* trinickel tellurate (Ni3TeO6) [#148]: DFT-r2SCAN mass per unit volume 6.43 g cm⁻³, formation energy ΔEcp relative to the most competing phases -33 meV atom⁻¹, atomisation energy per atom 4.50 eV/atom
* CoTaGe [#62], compare: structure: LDA against the same structure relative energy ΔE_LDA with respect to the trial's reported lower-energy structure 69 meV atom⁻¹
* ScSO4Cl [#15]: r2SCAN+rVV10 mass per unit volume 2.72 g cm⁻³, formation energy ΔEcp relative to the most competing phases 7 meV atom⁻¹, atomisation energy per atom 5.17 eV/atom
* Na2MnKrI4 [I-42m]: DFT-r2SCAN mass per unit volume 3.29 g cm⁻³, formation energy ΔEcp relative to the most competing phases 76 meV atom⁻¹, atomisation energy per atom 2.28 eV/atom